Calculated properties

A Zn atom (bonded to 4 O; 2.98 Å from the defect) at interstitial H (charge +1; as a hydroxyl; nearest metals Zn at 2.5 Å, Zn at 2.5 Å, Zn at 2.6 Å, Zn at 2.7 Å and Zn at 2.8 Å) in non-crystalline In-Zn oxide of metal composition In:Zn = 1:5 was studied in r²SCAN (remark: not checked against measurements; a learned potential made the glass; includes a lasting rearrangement of the glass; without the cell's charged background, about 0.2 eV higher per unit of positive charge; with the core hole its sign may differ), where its Zn 1s XPS binding energy shift (initial-state approximation) referenced to the mean of all Zn sites in the defect-free film equals -0.24 eV and its change in the atom's initial-state Zn 1s binding energy on introducing the defect equals 0.03 eV.
A Zn atom (bonded to 4 O; 3.72 Å from the defect) at interstitial H (charge -1; as H on metal; nearest metals Ga at 1.6 Å, Zn at 2.1 Å, In at 2.7 Å, Zn at 3.2 Å and Ga at 3.3 Å) in amorphous oxide with a metal composition of In:Ga:Zn = 1:3:6 was studied in r²SCAN (remark: not checked against measurements; a learned potential made the glass; usually not the lowest form at this charge; includes a lasting rearrangement of the glass; without the cell's charged background, about 0.2 eV higher per unit of positive charge; with the core hole its sign may differ), where its Zn 1s XPS binding energy shift (initial-state approximation) referenced to the mean of all Zn sites in the defect-free film equals -0.04 eV and its change in the atom's initial-state Zn 1s binding energy on introducing the defect equals 0.05 eV.
A Zn atom (bonded to 3 O; to 4 O without the defect; 1.77 Å from the defect) at an O vacancy (charge 0; the missing O was bonded to 1 In and 2 Zn; nearest metals Zn at 1.4 Å, In at 1.7 Å, Zn at 1.8 Å, In at 3.2 Å and Zn at 3.5 Å) in amorphous phase of InGaZnO4 (270 K/ps quench) was studied in r²SCAN (remark: not checked against measurements; a learned potential made the glass; the structure isn't a minimum in HSE06; with the core hole its sign may differ), where its Zn 1s XPS binding energy shift (initial-state approximation) referenced to the mean of all Zn sites in the defect-free film equals 1.11 eV and its change in the atom's initial-state Zn 1s binding energy on introducing the defect equals 1.03 eV.
A Zn atom (bonded to 4 O; 3.37 Å from the defect) at an O vacancy (charge +2; the missing O was bonded to 1 Ga and 3 Zn; nearest metals Zn at 2.2 Å, Zn at 2.4 Å, Ga at 2.4 Å, Zn at 2.6 Å and Ga at 3.1 Å) in amorphous In-Ga-Zn oxide (In:Ga:Zn = 1:1:4) was studied in r²SCAN (remark: not checked against measurements; a learned potential made the glass; without the cell's charged background, about 0.2 eV higher per unit of positive charge; with the core hole its sign may differ), where its Zn 1s XPS binding energy shift (initial-state approximation) referenced to the mean of all Zn sites in the defect-free film equals 0.08 eV and its change in the atom's initial-state Zn 1s binding energy on introducing the defect equals 0.01 eV.
Within r²SCAN, a Zn atom (bonded to 4 O; 2.66 Å from the defect) at interstitial H (charge +1; as a hydroxyl; nearest metals Zn at 2.6 Å, Zn at 2.7 Å, Zn at 2.8 Å, Zn at 3.0 Å and Zn at 3.0 Å) in non-crystalline Ga-Zn oxide of metal composition Ga:Zn = 1:5 (remark: not checked against measurements; a learned potential made the glass; includes a lasting rearrangement of the glass; without the cell's charged background, about 0.2 eV higher per unit of positive charge; with the core hole its sign may differ) is found to have a Zn 1s XPS binding energy shift (initial-state approximation) referenced to the mean of all Zn sites in the defect-free film of -0.55 eV and a change in the atom's initial-state Zn 1s binding energy on introducing the defect of 0.05 eV.
A Zn atom (bonded to 4 O; 3.66 Å from the defect) at an O vacancy holding two H (charge +2; as one H on metal and a hydroxyl; the missing O was bonded to 1 In, 1 Ga and 2 Zn; nearest metals In at 1.8 Å, Zn at 2.0 Å, Zn at 2.2 Å, Ga at 2.4 Å and Zn at 3.6 Å) in amorphous oxide with a metal composition of In:Ga:Zn = 2:1:1 was studied in r²SCAN (remark: not checked against measurements; a learned potential made the glass; without the cell's charged background, about 0.2 eV higher per unit of positive charge; with the core hole its sign may differ), where its Zn 1s XPS binding energy shift (initial-state approximation) referenced to the mean of all Zn sites in the defect-free film equals -0.25 eV and its change in the atom's initial-state Zn 1s binding energy on introducing the defect equals 0.21 eV.
A Zn atom (neighbours O at 1.93, 1.98 and 2.00 Å; H at 1.69 Å; nearest metal Zn at 2.83 Å; 1.69 Å from the defect) at an O vacancy holding one H (charge +1; as H on metal; the missing O was bonded to 1 In and 3 Zn; nearest metals Zn at 1.9 Å, Zn at 2.0 Å, In at 2.3 Å, Zn at 2.4 Å and Zn at 3.1 Å) in non-crystalline In-Zn oxide of metal composition In:Zn = 1:3 was studied in r²SCAN (remark: not checked against measurements; a learned potential made the glass; without the cell's charged background, about 0.2 eV higher per unit of positive charge; with the core hole its sign may differ), where its Zn 1s XPS binding energy shift (initial-state approximation) referenced to the mean of all Zn sites in the defect-free film equals 0.94 eV and its change in the atom's initial-state Zn 1s binding energy on introducing the defect equals 0.77 eV.
Within r²SCAN, a Zn atom (bonded to 4 O; 3.11 Å from the defect) at an O vacancy holding one H (charge +1; as H on metal; the missing O was bonded to 2 Ga and 1 Zn; nearest metals Ga at 1.7 Å, Zn at 2.9 Å, Ga at 3.0 Å, Zn at 3.4 Å and Zn at 3.4 Å) in non-crystalline Ga-Zn oxide of metal composition Ga:Zn = 1:2 (remark: not checked against measurements; a learned potential made the glass; without the cell's charged background, about 0.2 eV higher per unit of positive charge; with the core hole its sign may differ) is found to have a Zn 1s XPS binding energy shift (initial-state approximation) referenced to the mean of all Zn sites in the defect-free film of 0.17 eV and a change in the atom's initial-state Zn 1s binding energy on introducing the defect of -0.12 eV.
Within r²SCAN, a Zn atom (bonded to 4 O; 3.80 Å from the defect) at an O vacancy (charge 0; the missing O was bonded to 1 In and 3 Zn; nearest metals In at 1.6 Å, Zn at 1.8 Å, Zn at 2.3 Å, Zn at 2.4 Å and Ga at 3.6 Å) in amorphous oxide with a metal composition of In:Ga:Zn = 1:1:2 (remark: not checked against measurements; a learned potential made the glass; with the core hole its sign may differ) is found to have a Zn 1s XPS binding energy shift (initial-state approximation) referenced to the mean of all Zn sites in the defect-free film of 0.08 eV and a change in the atom's initial-state Zn 1s binding energy on introducing the defect of 0.14 eV.
Within r²SCAN, a Zn atom (bonded to 5 O; 2.58 Å from the defect) at interstitial H (charge -1; as a hydroxyl; nearest metals Zn at 2.5 Å, Zn at 2.5 Å, Zn at 2.6 Å, In at 2.6 Å and In at 2.6 Å) in amorphous In-Zn oxide (In:Zn = 1:1) (remark: not checked against measurements; a learned potential made the glass; metals trap two of the electrons, and in HSE06 such forms are almost never as stable as charge +1; without the cell's charged background, about 0.2 eV higher per unit of positive charge; with the core hole its sign may differ) is found to have a Zn 1s XPS binding energy shift (initial-state approximation) referenced to the mean of all Zn sites in the defect-free film of -0.48 eV and a change in the atom's initial-state Zn 1s binding energy on introducing the defect of 0.17 eV.
Within r²SCAN, a Zn atom (bonded to 4 O; 2.67 Å from the defect) at interstitial H (charge +1; as a hydroxyl; nearest metals Zn at 2.4 Å, In at 2.4 Å, Zn at 2.5 Å, Zn at 2.7 Å and Zn at 2.7 Å) in amorphous oxide with a metal composition of In:Ga:Zn = 1:3:2 (remark: not checked against measurements; a learned potential made the glass; without the cell's charged background, about 0.2 eV higher per unit of positive charge; with the core hole its sign may differ) is found to have a Zn 1s XPS binding energy shift (initial-state approximation) referenced to the mean of all Zn sites in the defect-free film of 0.03 eV and a change in the atom's initial-state Zn 1s binding energy on introducing the defect of 0.17 eV.
Within r²SCAN, a Zn atom (bonded to 5 O; 3.92 Å from the defect) at interstitial H (charge +1; as a hydroxyl; nearest metals Zn at 2.4 Å, Ga at 2.4 Å, In at 2.4 Å, Ga at 2.8 Å and In at 2.8 Å) in amorphous In-Ga-Zn oxide (In:Ga:Zn = 1:2:1) (remark: not checked against measurements; a learned potential made the glass; without the cell's charged background, about 0.2 eV higher per unit of positive charge; with the core hole its sign may differ) is found to have a Zn 1s XPS binding energy shift (initial-state approximation) referenced to the mean of all Zn sites in the defect-free film of -0.26 eV and a change in the atom's initial-state Zn 1s binding energy on introducing the defect of -0.04 eV.
A Zn atom (bonded to 4 O; 3.29 Å from the defect) at an O vacancy holding one H (charge -1; as H on metal; the missing O was bonded to 1 In, 1 Ga and 1 Zn; nearest metals Ga at 1.4 Å, In at 1.8 Å, Zn at 2.2 Å, In at 3.2 Å and Zn at 3.3 Å) in amorphous oxide with a metal composition of In:Ga:Zn = 4:2:3 was studied in r²SCAN (remark: not checked against measurements; a learned potential made the glass; it may ionize in a larger cell; metals trap two of the electrons, and in HSE06 such forms are almost never as stable as charge +1; without the cell's charged background, about 0.2 eV higher per unit of positive charge; with the core hole its sign may differ), where its Zn 1s XPS binding energy shift (initial-state approximation) referenced to the mean of all Zn sites in the defect-free film equals 0.12 eV and its change in the atom's initial-state Zn 1s binding energy on introducing the defect equals -0.05 eV.
Within r²SCAN, a Zn atom (bonded to 3 O; to 4 O without the defect; 2.79 Å from the defect) at an O vacancy (charge +2; the missing O was bonded to 2 In and 2 Zn; nearest metals In at 2.2 Å, In at 2.3 Å, Zn at 2.4 Å, Zn at 2.8 Å and Zn at 3.0 Å) in amorphous oxide with a metal composition of In:Ga:Zn = 3:1:1 (remark: not checked against measurements; a learned potential made the glass; without the cell's charged background, about 0.2 eV higher per unit of positive charge; with the core hole its sign may differ) is found to have a Zn 1s XPS binding energy shift (initial-state approximation) referenced to the mean of all Zn sites in the defect-free film of 0.71 eV and a change in the atom's initial-state Zn 1s binding energy on introducing the defect of 0.78 eV.